Computed values

Q: What does r2SCAN+rVV10 give for a Pca2_1 ZrO2 (111) slab in vacuum (8 cation layers) (P along c, 1 F⁻ adsorbed on the P+ surface and 1 F substituting for O on the P− surface per 46 Å²) (remark: not checked against measurements)?
A: The effective coordination number in cation layer 1 (counted from the polarization's positive face) is 5.9, the effective coordination number in cation layer 2 (counted from the polarization's positive face) is 6.7, the effective coordination number in cation layer 3 (counted from the polarization's positive face) is 6.8, the effective coordination number in cation layer 4 (counted from the polarization's positive face) is 6.8, the effective coordination number in cation layer 5 (counted from the polarization's positive face) is 6.8 and the effective coordination number in cation layer 6 (counted from the polarization's positive face) is 6.8.

Q: What does r2SCAN+rVV10 give for a Pca2_1 Hf0.5Zr0.5O2 (101) slab in vacuum (8 cation layers) (polar axis: c, ordering: alternate Hf and Zr planes, adsorbates per 37 Å²: 1 OH⁻ on positive face, 1 H⁺ on negative face) (remark: not checked against measurements)?
A: The effective coordination number in cation layer 1 (counted from the polarization's positive face) is 5.2, the effective coordination number in cation layer 2 (counted from the polarization's positive face) is 6.8, the effective coordination number in cation layer 3 (counted from the polarization's positive face) is 6.8, the effective coordination number in cation layer 4 (counted from the polarization's positive face) is 6.7, the effective coordination number in cation layer 5 (counted from the polarization's positive face) is 6.8 and the effective coordination number in cation layer 6 (counted from the polarization's positive face) is 6.8.